{"formula": "fluorinated (-111) face of monoclinic-phase HfO₂ carrying 18.3 fluorine atoms per square nanometer", "case": "Cl atom (bonded to Hf; one of 3 alike) of intact adsorbed HfCl4, adsorbed at a surface density of 0.76 × 10¹⁴ per cm²", "xc": "r²SCAN on r²SCAN+rVV10 geometries", "remark": "the surface is metastable, as it has a lower form; partly dissociated, with a bond stretched by over 18%; a bond of the surface opens", "Bader effective charge of chlorine in the ground state [e]": -0.56, "Q_Bader of Cl (final state, incl. core-hole charge) [e]": 0.12, "gain in QTAIM electron population of the adsorbate due to the core hole (exaggerates the charge transfer)": 0.11, "range (max − min) of Cl 2p3/2 shifts over like atoms in the initial-state approximation [eV]": 0.20}